Computed values

Task: estimate the HSE result for F on O's site next to Hf on Si's site in α-quartz SiO2 (P3221) (in its lowest form at each charge) (remark: not checked against measurements).
Answer: lowest eigenvalue of the elastic dipole tensor in charge state -1, with the Fermi level at the VBM (positive for lattice expansion) 1.8 eV, intermediate principal double-force moment of the defect (elastic dipole, positive = expansive), charge -1, Fermi level at the top of the valence band 4.7 eV and largest eigenvalue of the defect force-dipole tensor at charge -1, with the Fermi level at the valence band edge (positive when the defect expands the lattice) 12.4 eV

Task: estimate the r²SCAN result for Ga on Ge's site next to interstitial O in diamond-cubic Ge (Fd-3m) (at the measured lattice, charge -1, C1 but nearly Cs symmetry, local vibrational mode: the 2nd highest of 2).
Answer: harmonic frequency ω 453 cm⁻¹, ω_harm (64-site cell, 1 k-point) 449 cm⁻¹ and harmonic LVM frequency with the defect's ¹⁶O replaced by ¹⁸O 437 cm⁻¹

Q: What does r2SCAN ΔSCF on HSE06 geometries give for an O atom (bonded to 1 Si at 1.56 Å and 1 Hf at 2.01 Å with an angle of 126°; 5.9 Å from the defect's centre; 0.1 Å into the amorphous HfO2 from the SiO2/HfO2 interface nearest the channel's upper face) at an O vacancy (charge 0; 0.9 Å into the amorphous SiO2 from the SiO2/HfO2 interface nearest the channel's upper face) in a stack of HfO2/SiO2 on Si(001) (remark: atoms' shifts narrowly missed their lab check; one small model of the interface; includes a wider rearrangement of the stack; its carriers may lie in a trap of the stack's own; atoms move off their sites; a lower structure may be missing; includes this model's interface dipole)?
A: The ΔBE of O 1s (reference: mean line inside the a-SiO2 on top of the channel, defect absent) is -1.57 eV.

Task: estimate the RPBE on r2SCAN geometries result for Cd migration by the vacancy mechanism in TiAlN2 (I41/amd) (an ordered alloy, on N's site, paired with a vacancy of N) (remark: the same calculation in r2SCAN missed its lab check).
Answer: diffusion activation energy at constant vacancy concentration 2.01 eV

Task: estimate the HSE result for tetragonal (P42/nmc) ZrO2 with Na on 6.25% of the cation sites and compensating vacancies on 4.69% of the O sites (stress-free, one quasi-random Zr30Na2O61 cell) (remark: not checked against measurements; the tetragonal cell is distorted, and is tetragonal only on average).
Answer: shortest edge length of the pseudo-cubic unit cell 5.097 Å, intermediate axis length of the pseudocubic unit cell 5.107 Å and longest edge of the pseudocubic cell 5.158 Å

Q: What does RPBE at r2SCAN's lattice give for substitutional B on the Ga site next to substitutional B on the Ga site in gallium mononitride (GaN) (charge state +1, C1 symmetry) (remark: further local modes may be missing)?
A: The mean B–N distance over 3 neighbors of the defect B with the shorter nearest-N distance is 1.522 Å and the mean B–N distance over 3 neighbors of the defect B with the longer nearest-N distance is 1.623 Å.

Task: estimate the r²SCAN result for a Zn atom (bonded to 4 O; 2.76 Å from the defect) at an O vacancy with one H 3.5 Å away (charge -1; as H on metal; the missing O was bonded to 1 In and 3 Zn; the metals nearest to the vacant site are In at 1.6 Å, Zn at 1.9 Å, Zn at 2.6 Å, Zn at 2.6 Å and Zn at 3.0 Å) in amorphous In-Zn mixed oxide with a molar In-to-Zn ratio of 1:5 (remark: such values missed their lab check; a learned potential made the glass; metals trap two of the electrons, and in HSE06 such forms are almost never as stable as charge +1; includes a lasting rearrangement of the glass).
Answer: C_Q (e²qQ/h) of ⁶⁷Zn 33.0 MHz and quadrupole asymmetry parameter η 0.41

Q: What does r2SCAN on HSE06 geometries give for substitutional Zn on the Al site next to substitutional Si on the Al site in aluminium nitride (AlN) (charge +1, spin 1/2, about C1 symmetry, nucleus: Zn with 4 N at 1.95 to 2.22 Å, part of the defect, 2.22 Å from the atom with the most spin) (remark: the isotropic part lacks core polarization)?
A: The isotropic part of the zinc-67 hyperfine coupling is -44.7 MHz and the axial hyperfine parameter b(⁶⁷Zn) (where A∥ = a + 2b) is 8.97 MHz.

Q: What does ωB97M-V/SMD//B3LYP-D4 give for the Ge-O bond scission of GeF3-OSi(OH)3 by water in aqueous solution, as a cluster model of Ge silicate (extra explicit H2O: 3, medium: pure water, mechanism: associative) (remark: this method missed its lab check)?
A: The largest free energy barrier at 25 °C measured from the reactants or any preceding minimum is 50.7 kJ mol⁻¹ and the log10 of the Eyring rate constant per bond (s⁻¹) in pure water at 25 °C is 3.9.

Task: estimate the r²SCAN result for an In atom (bonded to 6 O; 3.82 Å from the defect) at interstitial H (charge -1; as a hydroxyl; nearest metals In at 2.6 Å, In at 2.6 Å, Ga at 2.8 Å, Ga at 2.9 Å and In at 2.9 Å) in amorphous In-Ga mixed oxide with a molar In-to-Ga ratio of 2:1 (remark: not checked against measurements; a learned potential made the glass; it may ionize in a larger cell; metals trap two of the electrons, and in HSE06 such forms are almost never as stable as charge +1; includes a lasting rearrangement of the glass; without the cell's charged background, about 0.2 eV higher per unit of positive charge; with the core hole its sign may differ).
Answer: In 1s BE shift (initial state only) vs. mean In BE of the defect-free film -0.13 eV and change in the atom's initial-state In 1s binding energy on introducing the defect -0.18 eV

Task: estimate the r2SCAN+rVV10 on rev-vdW-DF2 geometries result for an ordered monolayer of the phosphonic acid C10H6F17O3P (R-PO(OH)2 → RPO3H* + H*, R = 1H,1H,2H,2H-perfluorodecyl, H* on a surface anion) on bare wurtzite ZnO(10-10) (remark: not checked against measurements; a small difference, which magnifies errors).
Answer: reaction energy per additional molecule as coverage goes from 1.99 to 2.39 nm⁻² (negative if favourable) -4.8 eV and reaction energy per additional molecule as coverage goes from 2.39 to 2.98 nm⁻² (negative if favourable) -4.5 eV

Task: estimate the PBEsol at r2SCAN's lattice result for Mg on Sc's site next to N on O's site in cubic Sc2O3 (Ia-3) (charge +3, C1 symmetry, local vibrational mode: the 2nd highest of 2, an asymmetric O-N-O stretch) (remark: its lab check passed, but had no case like this).
Answer: harmonic frequency ω 923 cm⁻¹

Q: What does r2SCAN ΔSCF give for the H interstitial next to substitutional La on the Zr site in m-zirconium(IV) oxide (charge -2, atom: O with 2 Zr at 1.99 to 2.12 Å, 1 La at 2.29 Å and 1 O at 2.44 Å, 2.3 Å from the defect) (remark: such values missed their lab check)?
A: The O 1s BE shift referenced to the same crystallographic site in the pristine host is -0.85 eV, the O 1s core-level binding energy shift relative to the average over O sites in the perfect crystal is -1.07 eV, the initial-state O 1s binding-energy shift with respect to the corresponding site in the pristine crystal is -0.76 eV and the screening contribution to the O 1s binding-energy shift with respect to the corresponding site in the pristine crystal is -0.09 eV.

Task: estimate the CCSD(T)//ωB97X-D3(BJ) result for gas-phase negative ion formation via e⁻ + WCl5(OH) → WCl4(OH)⁻ + Cl (remark: not checked against measurements; a large triples correction).
Answer: thermodynamic threshold (T = 0 K) -1.14 eV

Task: estimate the r²SCAN result for an In atom (bonded to 6 O; 3.10 Å from the defect) at interstitial H (charge +1; as a hydroxyl; nearest metals In at 2.4 Å, In at 2.6 Å, Ga at 2.8 Å, In at 2.8 Å and In at 3.0 Å) in amorphous In-Ga mixed oxide with a molar In-to-Ga ratio of 3:1 (remark: such values missed their lab check, which had only other elements; a learned potential made the glass; includes a lasting rearrangement of the glass).
Answer: ¹¹⁵In NMR quadrupolar coupling parameter C_Q -376 MHz and quadrupole asymmetry parameter η 0.67

Q: What does LAK on r2SCAN geometries give for an H atom (neighbours In at 1.90 Å (which has 4 O), In at 2.04 Å (5 O); nearest O at 2.57 and 2.64 Å) at interstitial H (charge -1; as H on metal; nearest metals In at 1.9 Å, In at 2.0 Å, In at 2.8 Å, In at 3.0 Å and In at 3.3 Å) in amorphous In2O3 (remark: such values missed their lab check, which had only other elements; a learned potential made the glass; usually not the lowest form at this charge)?
A: The C_Q(²H) is 0.058 MHz and the quadrupole asymmetry parameter η is 0.15.